DFT results

r²SCAN+rVV10 run on tetragonal BaLa2Te5Zn [I4/mcm] finished: bulk elastic modulus = 44 GPa
r²SCAN run on orthorhombic Ge2LiN3 [Cmc21] finished: bulk elastic modulus = 136 GPa
r²SCAN run on rhombohedral Os3WZr3 [R-3] finished: bulk elastic modulus = 227 GPa
r²SCAN run on rhombohedral C2ScU [R-3m] finished: bulk elastic modulus = 153 GPa
r²SCAN+rVV10 run on rhombohedral Na2O4Sr3 [R-3m] finished: bulk elastic modulus = 82 GPa
r²SCAN run on rhombohedral BrH2Sc [R-3m] finished: bulk elastic modulus = 32 GPa
r²SCAN run on monoclinic AlGe3Pt4 [Pm] finished: bulk elastic modulus = 165 GPa
r²SCAN run on monoclinic As3O12RbTh2 [C2/c] finished: bulk elastic modulus = 83 GPa